DFT results

With RPBE, we obtain for the (10-12)[1-210] symmetric tilt grain boundary in AlB2-type TiB2 (remark: not checked against measurements) a γGB of 3.203 J m⁻².

Calculations on the (411) twin boundary in rutile SnO2 with r²SCAN (remark: not checked against measurements; a lower structure may exist) yield a γGB of 1.819 J m⁻² and a BFV (boundary free volume per unit area) of 0.38 Å.

With RPBE, we obtain for the Σ3 (55-4)/(-1-18)[1-10] asymmetric tilt grain boundary in fcc Cu (remark: the same calculation in r2SCAN missed its lab check) a γGB of 0.552 J m⁻².

Calculations on the Σ59 (553)[1-10] symmetric tilt grain boundary in rock-salt ZrN with RPBE (remark: not checked against measurements) yield a γGB of 1.980 J m⁻².

With GGA-PBEsol, we obtain for the asymmetric 64° grain boundary (-2 1 -15)/(6 -3 5) in D022 Al3Ti (remark: not checked against measurements) a γGB of 1.17 J m⁻².

Calculations on hcp Ru asymmetric GB, 41°, (1 0 -1 -2)/(-1 6 -5 -16) with r²SCAN (remark: not checked against measurements) yield a γGB of 2.19 J m⁻².

Calculations on the Σ13 (510)[001] symmetric tilt grain boundary in rock-salt TiN with r²SCAN (remark: not checked against measurements) yield a γGB of 2.165 J m⁻² and an area-normalized excess volume of 1.24 Å.

Calculations on the asymmetric 61.9° grain boundary (1 -5 5)/(-7 -1 1) (Σ17) in bcc Nb with r²SCAN (remark: not checked against measurements; may depend on the cell's size) yield a γGB of 1.05 J m⁻².

Calculations on the Σ9 (114)[1-10] symmetric tilt grain boundary in diamond-cubic Ge with HSE (remark: not checked against measurements; a lower structure may exist; may depend on the cell's size; the boundary is a wide layer) yield a γGB of 0.336 J m⁻².

With RPBE, we obtain for the Σ85 (920)[001] symmetric tilt grain boundary in fcc Rh (remark: the same calculation in r2SCAN missed its lab check) a γGB of 1.486 J m⁻².

With GGA-PBEsol, we obtain for the Σ83 (119)[1-10] symmetric tilt grain boundary in diamond-cubic C (remark: not checked against measurements; a lower structure may exist) a γGB of 3.299 J m⁻².

Calculations on the (11-20) twin boundary of WC (WC structure) with RPBE (remark: not checked against measurements) yield a γGB of 2.536 J m⁻².